First-principles data

* interstitial O near the interface of Al2SiO5 on GaN(0001), 0.0 Å into the amorphous Al2SiO5 from interface 2, the N face, (000-1), of GaN against Al2SiO5, bonded to 1 Al + 3 Ga at charge +2, bonded to 1 Ga + 2 Si at charge -2: TASK (remark: one site in one model; includes a wider rearrangement of the stack; the defect moves or rebonds away from this site; its depth differs with its charge; the same calculation in HSE06 missed its lab check) transition level above valence band of GaN (+2/0) 1.10 eV
* V_N near the Si3N4/GaN(1-100) interface, 3-coordinated site (all Si) in amorphous Si3N4, 2.5 Å away from interface 2: HISS (remark: one site in one model; a metastable level in HSE06; not converged with the cell's size; the same calculation in HSE06 missed its lab check) transition level above valence band of GaN (+3/+2) 2.01 eV
* Ga vacancy near the pseudomorphic Al0.5Ga0.5N/GaN(0001) interface, 6.2 Å into the GaN from interface 1 (Ga-face (0001) GaN against Al0.5Ga0.5N), site bonded to 4 N: HISS (remark: one site in one model; a metastable level in HSE06; the defect moves or rebonds away from this site; the same calculation in HSE06 missed its lab check) transition level above valence band of GaN (+3/+2) 1.38 eV
* V_O near the Al2O3/GaN(0001) interface, 2.7 Å from the Ga-face GaN (0001) interface (interface 1) into the amorphous Al2O3: r2SCAN (remark: one site in one model; one charge is only metastable; includes a wider rearrangement of the stack; a nearby site is lower; a lower state of another sort isn't counted; a lower structure may be missing; the same calculation in HSE06 missed its lab check) transition level above valence band of GaN (+2/0) 2.86 eV
* interstitial H near the SiO2/GaN(1-100) interface, site in a-SiO2 at 3.3 Å from interface no. 1, bound to 1 O in the +1 state and to 1 Si in the -1 state: TASK (remark: one site in one model; one charge is only metastable; its depth differs with its charge; the same calculation in HSE06 missed its lab check) transition level above valence band of GaN (+1/0) 4.51 eV
* •N≡Ga3 dangling bond with an added F, near the interface of HfO2 on GaN(0001), N-face GaN(000-1)/HfO2, interface no. 2, 1.2 Å on the GaN side: HSE06 (remark: one site in one model; a lower structure may be missing; the passivant doesn't stay bonded at the defect; the defect moves or rebonds away from this site; its depth differs with its charge; this method missed its lab check) transition level above valence band of GaN (-1/-2) 1.28 eV